First-principles data

MS2 gives TiNbSiGe [Pmm2] a volume of 15.7 Å³/atom. HSE06@PBE gives cubic perovskite KMgF₃ (-0.5% biaxial strain in the (110) plane) a calculated smallest direct gap of 9.512 eV. rSCAN predicts that NiSi2 [Fm-3m] (+3% uniaxial strain along [001]) has a density of states within about 0.2 eV of the Fermi level of 0.271 states/eV per atom and a mean Fermi velocity of 7.157 10⁵ m/s. GGA-PBEsol predicts that Ga₂B₃P₅ [Imm2] (+2.4% uniaxial strain along [001], other dimensions held) has a mean distance to the nearest neighbour of 2.068 Å, a shortest distance from P to its first shell of neighbours of 2.004 Å and a longest distance from P to its first shell of neighbours of 2.062 Å. r2SCAN meta-GGA predicts that LaPtIn [P6̄2m] has a volume of 24.0 Å³/atom. r2SCAN meta-GGA gives NbFeSb [F-43m] a hole mass (harmonic mean over directions) of 0.922 m_e, a shear modulus (Hill average) of 88.80 GPa, a Young's modulus (Hill average) of 228.8 GPa, an elastic constant C11 of 342.2 GPa and an elastic constant C12 of 98.55 GPa. RPBE gives Pb₂ScVO₆ [Amm2] (on the lattice of Pb2ScNbO6) a calculated smallest direct gap of 2.526 eV. PBE+D3(BJ) gives SbSe₂ [C2/c] a calculated band gap of 0.23 eV.